First-principles data

## SnTeO4F2 [No. 113]
r²SCAN+rVV10 results
formation energy per atom: -1.71 eV per atom

## Y-Ir-Pd compound Y10Ir3Pd27 [No. 87]
r²SCAN results
formation energy per atom: -0.81 eV per atom

## Li-Ta-Ga compound LiTaGa2 [No. 123]
PBEsol results
formation energy per atom: -0.21 eV per atom

## Sn2BiTe [R-3m]
r²SCAN+rVV10 results
formation energy per atom: -0.05 eV per atom